According to HISS, Fe4 Ir1 (I4/m) has a volume of 12.8 Å3/atom.
At the r2SCAN+SOC level, Ag2 F6 Pt1 (R-3) (under +0.75% shear between [1-100] and [0001]) shows an energy difference ΔE with respect to the unstrained lattice of 0.026 meV atom⁻¹ and a shearing stress of 0.076 GPa.
According to DFT (r2SCAN), O6 Se1 Sr2 Zn1 (Fm-3m) has an electron effective mass m* of 0.23 mₑ.
At the vdW-DF-cx level, Au2 Ir1 Mg3 (P4/mmm) shows a ΔE_f of -0.50 eV/atom.
At the PET-MAD-S 1.6 (machine-learned potential) level, Cd5 Hg1 S4 Te2 (P1) (remark: without LO-TO splitting) shows a highest phonon wavenumber at q = 0 (without LO–TO splitting) of 278 cm⁻¹.
At the DFT-LDA level, As4 Ga6 P1 Sb1 (Pmm2) (remark: doubtful: it includes the strain energy of another functional's geometry) shows a ΔE_f of -0.28 eV/atom.
At the MACE-MPA-0 (machine-learned potential) level, Bi1 P1 Sc2 (P63/mmc) (P = 1.5 GPa) (remark: without LO-TO splitting) shows a highest phonon wavenumber at q = 0 (without LO–TO splitting) of 330 cm⁻¹.
At the DFT-LDA level, Cu1 Mg1 Pd2 (P4/mmm) shows a ΔE_f of -0.46 eV/atom.
According to HISS, As1 Bi3 In4 (P-43m) has a calculated energy gap of 0.00 eV.
At the DFT (PBEsol) level, KNa2MgH5 (Immm) shows a polycrystalline shear wave velocity of 3.565 km s⁻¹ and a Debye temperature from elastic constants of 488.8 K.
At the DFT-LDA level, La2Al2SeS3 (Pm) (remark: doubtful: it includes the strain energy of another functional's geometry) shows a ΔE_f of -1.53 eV/atom.
According to PBEsol+SOC, Ag3 As1 Se4 (P-43m) ((111) plane strained biaxially by -1.6%) has a calculated energy gap of 0.00 eV.
According to PET-OMat-S (machine-learned potential), Co1 Ru1 Ta4 (I422) has a volume of 16.5 Å3/atom.
According to DFT (PBEsol), TiGaN2 (P4/mmm) has a bulk modulus B_0 of 239 GPa.
At the hybrid DFT (HSE06) level, K2AcLaSe4 (P2/m) (on the lattice of K2AcLaS4) shows a calculated energy gap of 2.94 eV.
According to DFT (PBEsol), Cd2 Hg1 Se3 (P-4m2) (remark: without LO-TO splitting) has a highest phonon wavenumber at q = 0 (without LO–TO splitting) of 189 cm⁻¹.
According to DFT (PBEsol), La3 Sb2 Te1 (P-3m1) has a minimum optical phonon frequency ω_min at the Γ point (imaginary modes negative) of 71.60 cm⁻¹, a phonon-limited basal-plane resistivity at 300 K of 24.01 μΩ cm, a ρ_ph(300 K) along c of 24.40 μΩ cm, an EPC constant λ of 0.200 and an electron mean free path λ (300 K) of 11.33 nm.
At the DFT (r2SCAN) level, Cd3 O6 Sn2 Zn1 (C2) (remark: without LO-TO splitting) shows a highest phonon wavenumber at q = 0 (without LO–TO splitting) of 559 cm⁻¹.
At the PET-OMat-S (machine-learned potential) level, Ir1 Nb1 Ta2 (P4/mmm) shows a volume of 17.1 Å3/atom.
At the DFT (r2SCAN) level, lutetium monotelluride (P4/nmm) (remark: doubtful) shows a phonon-limited basal-plane resistivity at 300 K of 72.17 μΩ cm, an EPC constant λ of 1.214 and an electron mean free path λ (300 K) of 2.167 nm.
At the hybrid DFT (HSE06) level, Co4 Rh1 Ta1 (F-43m) (remark: doubtful) shows a volume of 12.8 Å3/atom.
At the DFT (PBEsol) level, Ga3AlN3As (P3m1) shows a mean density of states in a window of roughly ±0.2 eV centred on E_F of 0.132 states/eV per atom.
According to DFT (r2SCAN), C1 N1 V4 (P-3m1) (fixed Ta4CN cell) has a mean density of states in a window of roughly ±0.2 eV centred on E_F of 0.799 states/eV per atom, a ħω_p (directional average) of 2.866 eV, an in-plane Drude plasma frequency of 2.826 eV, a Drude plasma energy ħω_p along the c axis of 2.943 eV, a directionally averaged resistivity–mean free path product of 16.43 10⁻¹⁶ Ω m² and a ρ_0λ within the basal plane of 15.70 10⁻¹⁶ Ω m².
At the r2SCAN+D3(BJ) level, Br1 Cs1 O6 Ti1 (P312) shows a volume of 16.3 Å3/atom.